a short-circuited Mo(110)/HfO2(001)/Mo(110) capacitor with a polar Pca2_1 film (8 cation planes thick, bcc Mo strained to fit the film, abrupt single-domain model, polarization counted from cubic fluorite, with 1 O added for each outermost cation at its top interface, at the bottom electrode) was studied in RPBE on r²SCAN+rVV10 geometries (remark: the same calculation in r2SCAN+rVV10 missed its lab check; includes any change in the interface's bonding), where its electron barrier change ΔΦn upon polarization switching (away from the electrode minus toward it) equals -0.43 eV.
the reaction Ru(PhEt)(chd)* → Ru(chd)* + PhEt* on Ru(0001) precovered with 7.5 O per nm² (1.59 nm² cell, PhEt: ethylbenzene, chd: 1,3-cyclohexadiene) was studied in RPBE//rev-vdW-DF2 (remark: the reactant is unbound in this method, so this means little), where its forward activation barrier from the adsorbed reactant equals 0.39 eV.
Within dielectric-dependent range-separated hybrid r²SCAN, an adatom of F on free-standing monolayer MoS2 (2H) under 2% biaxial compression is found to have a charge state with the lowest formation energy at midgap EF of 0.00 e, a maximum stable charge state of 1 e and a lower limit of the stable charge-state range of -1 e.
One P atom captured by the W monovacancy in WSi2 in I4/mmm, no. 139 was studied in r²SCAN+rVV10 on rescaled r²SCAN geometries (remark: not checked against measurements), where its log₁₀ cv for 50% P trapping at 100 °C (cv in vacancies per host atom) equals -62.1, its log₁₀ cv for 50% P trapping at 400 °C (cv in vacancies per host atom) equals -34.8 and its log₁₀ cv for 50% P trapping at 800 °C (cv in vacancies per host atom) equals -22.2.
Within r²SCAN, a P–P defect pair (P_In–P_In) in zinc blende InP (charge 0, C1 symmetry, local vibrational mode: the 14th highest of 15 found about its light atoms, in a phonon gap) (remark: further local modes may be missing) is found to have a fractional contribution to the mode kinetic energy from one P neighbor 2.28 Å from the defect's P of 0.03.
Within r²SCAN, an In atom (bonded to 5 O at 2.05 to 2.41 Å) in a-InGaZnO (In:Ga:Zn = 2:3:1) (quenched, defect-free, sample ID 5) (remark: such values missed their lab check, which had only other elements; a learned potential made the glass) is found to have a C_Q(¹¹⁵In) of -207 MHz and an EFG asymmetry parameter η of 0.48.
A Fe substitutional on Pb (Fe_Pb) in rock salt PbSe was studied in r²SCAN+rVV10 with HSE06 band edges (remark: this method missed its lab check on levels), where its no-phonon line energy for electron trapping by the defect in charge state +1 equals 0.53 eV, its structural relaxation energy after a defect of charge +1 captures an electron equals 0.22 eV, its avg. phonon energy (e⁻ capture at q = +1) equals 16 meV, its lower bound on the Huang–Rhys factor S for electron capture in charge state +1 equals 14.1, its classical activation energy for non-radiative electron capture by a centre of charge +1 equals 0.11 eV and its spectral width of the emission at room temperature (e⁻ capture, initial q = +1) equals 0.25 eV.
The reaction O-B(NMe2)2* + H2O → O-B(NMe2)(OH)* + HNMe2 (co-reactant's ligand exchange; following O-H* + B(NMe2)3 → O-B(NMe2)2* + HNMe2; the grafted B is bonded to one O of the surface) on α-cristobalite SiO2(101) with 4.9 single silanols per nm² (1.63 nm² cell) was studied in HSE06-D3(BJ)//r²SCAN+rVV10 (remark: not checked against measurements), where its binding energy of the reactant to the surface (negative if bound) equals -0.74 eV, its ΔE_rxn (separated reactants → separated products) equals -0.25 eV, its E_rxn at the preferred site among those considered (non-interacting reactants to non-interacting products) equals -0.55 eV, its energy of the adsorbed products relative to the separated reactants, prior to desorption equals -0.86 eV and its desorption energy of the gaseous byproduct equals 0.61 eV.
The reaction Al-O + CH3OH → Al-OCH3 + H-O of one molecule with one Al-O bond in LaAlO3 in the amorphous state (single representative site, bond length 1.75 Å, nearest neighbors 4 O for the attacked Al and 2 Al and 2 La for the leaving O, whose other bonds lie at 85°, 121° and 126° to the breaking bond) was studied in PBE0-D3(BJ) on r²SCAN+rVV10 geometries (remark: not checked against measurements; a learned potential made the glass; other bonds change too; the search is unsure in glasses with a metal), where its energy of the unreacted molecule adjacent to the bond vs. the isolated molecule and guest-free glass equals 2.20 eV.
The reaction N(surface) + 3 HBr(g) → 3 Br(surface) + NH3(g) on β-Si3N4(10-10) after exchange of 2.3 N/nm² for Br at a Br:N ratio of 3:1, starting from the bare surface (in-plane supercell area: 1.32 nm2) was studied in rev-vdW-DF2//r²SCAN+rVV10 (remark: not checked against measurements; a rebuilt layer, which a real surface needn't reach), where its mean ΔE_rxn from zero up to this coverage equals -4.54 eV and its avg. reaction energy, initial coverage 1.5 nm⁻², final coverage as stated equals -3.14 eV.
Within rev-vdW-DF2//r²SCAN+rVV10, the reaction Zr(NMe2)4 → Zr(NMe2)3* + NMe2* (dissociative adsorption) on uncovered monoclinic HfO2(-111) (1.31 nm² simulation cell) (remark: not checked against measurements) is found to have an E_ads of the unreacted molecule (negative = bound) of -3.16 eV and a best-site reaction energy, separated reactants to product (best of the sites found) of -3.50 eV.
Within r²SCAN, substitutional Zn on Sc sites at the Σ5 (310)[001] STGB in L1₂ Al3Sc (0.95 solute atoms/nm²) is found to have a closest Zn-Al approach of 2.79 Å, a closest Zn-Sc approach of 2.88 Å and an extra boundary-normal displacement of the grains compared with the clean boundary (positive = expansion) of -0.03 Å.
Within r²SCAN+rVV10 on rescaled r²SCAN geometries, one B atom captured by the Co monovacancy in CoSi in P213, no. 198 (remark: not checked against measurements) is found to have a log₁₀ cv for 50% B trapping at 100 °C (cv in vacancies per host atom) of -8.1, a log₁₀ cv for 50% B trapping at 400 °C (cv in vacancies per host atom) of -5.1 and a log₁₀ cv for 50% B trapping at 800 °C (cv in vacancies per host atom) of -3.7.
A Ga–Sc defect pair (Ga_Si–Sc_Si) in 4H-SiC (lowest-energy configuration for each charge state) was studied in HSE06 (remark: the spin is unsure; not checked against measurements), where its defect relaxation volume for q = 0 equals 13.0 Å³, its biaxial strain coefficient of the formation energy, (001) plane, tensile strain positive, charge state q = 0 equals -412 meV/%, its dE_f/dε for uniaxial stress ∥ [100] (ε > 0 in tension, q = 0, min. over orientations) equals -165 meV/% and its maximum ∂E_form/∂ε over orientations, uniaxial tension along [100] with lateral relaxation, charge state 0 equals -162 meV/%.
W on Si's site near the interface of SiO2 on Si(001) (model 3) (a-SiO2 side, 1.4 Å from interface 2, site with 4 O nearest neighbors) was studied in HISS (remark: one site in one model; one charge is only metastable; includes a wider rearrangement of the stack; the same calculation in HSE06 missed its lab check), where its 0/-1 CTL with respect to the VBM of Si equals 2.26 eV.
Within harmonic transition-state theory on r²SCAN+rVV10//rev-vdW-DF2, the reaction Hf(NH2)Cp2Cl2* → Hf(NH2)Cp2Cl* + Cl* on Hf/N-terminated HfN(100) (remark: the same calculation in rev-vdW-DF2 missed its lab check on barriers) is found to have a log10 of the reverse reaction rate per site in s⁻¹ at unit coverages and 300 °C of 1.9.